Computed values

Crystal & Space group & System & Theory & Remark & Theoretical energy band gap [eV] & measured \\
\hline
FeCo2B & Pnma & -0.5% biaxial strain in the (100) plane & PBEsol & - & 0.00 & - \\
KNiGaF$_{6}$ & P312 & - & HSE06 & - & 6.60 & - \\
ScAgZn$_{6}$ & Cmmm & Cmmm ordering & PBEsol & - & 0.00 & - \\
LaZn$_{4}$Ga$_{2}$ & Cmmm & at 5 GPa & HSE06 & - & 0.00 & - \\
C7H4Br2Se & P21/m & - & mTASK & - & 1.49 & - \\
ordered Ga$_{0.5}$Sc$_{0.5}$N & P$\bar{3}$m1 & with the lattice vectors of GaAlN$_{2}$ & LDA & - & 2.13 & - \\
Ti$_{2}$ZrCo$_{3}$ & P4/mmm & with the lattice vectors of Hf$_{2}$ZrCo$_{3}$ & r²SCAN & doubtful & 0.00 & - \\
K$_{2}$CuAgHf$_{2}$Se$_{6}$ & Amm2 & - & PBEsol & - & 0.31 & - \\
Nb$_{10}$Pb$_{7}$ & P$\bar{3}$1m & (0001) biaxial strain, ε = -2.4% & HSE06 & - & 0.00 & - \\
Cu2STe & R3m & at 4.5 GPa & r²SCAN & - & 0.00 & - \\
ZnSnSe & R3m & - & LDA & - & 0.00 & - \\
SrMnSb2 & P4/nmm & - & LAK & - & 0.00 & - \\
Ir2C & Pnnm & on the lattice of Co2C & r²SCAN & - & 0.00 & - \\
Te$_{3}$As$_{4}$ & R$\bar{3}$m & - & LDA & - & 0.00 & - \\
Ti$_{2}$V$_{2}$CN$_{3}$ & Cmmm & uniaxial strain ∥ [001]: +2.4% & PBEsol & - & 0.00 & - \\
ScSi & Pnma & - & HSE06 & - & 0.00 & ScSi (Cmcm): band gap 0 eV (metallic, no gap) \\
Ta2RuGe2 & P4/mbm & on the lattice of Hf2RuGe2 & r²SCAN & - & 0.00 & - \\
In$_{3}$Al$_{5}$P$_{6}$As$_{2}$ & R3m & - & AM05 & - & 0.65 & - \\
Li$_{2}$Ba$_{2}$SbBi & P$\bar{6}$m2 & - & WC & - & 0.59 & - \\
Ba$_{3}$Sr$_{5}$Ti$_{8}$O$_{24}$ & P4/mmm & biaxially strained by +3% in the (110) plane, cell otherwise fixed & PBEsol & - & 1.87 & - \\
FrCs$_{3}$H$_{4}$O$_{4}$ & Cm & - & r²SCAN & - & 4.26 & - \\
Cs$_{2}$NaZnF$_{6}$ & Fm$\bar{3}$m & (111) biaxial strain, ε = -0.5% & HSE06 & - & 0.00 & - \\
CuSb & P2$_{1}$/m & - & HSE06 & - & 0.00 & - \\
Cu$_{4}$Zn$_{2}$SnGeSe$_{8}$ & C2 & at 0.5 GPa & HSE06 & - & 1.03 & - \\